DFT results

When a neutral V_{W} center in a sheet of WTe₂ (tungsten(IV) telluride) (36-site supercell, μ_Te at the Te-rich limit) is calculated with PBE, the defect formation enthalpy ΔH_f is 3.09 eV.
When a neutral V_{Si} center in ZrSiC₂ [#160] (pure-element reservoirs, 64-atom supercell) is calculated with PBEsol, the defect formation enthalpy ΔH_f is 6.89 eV.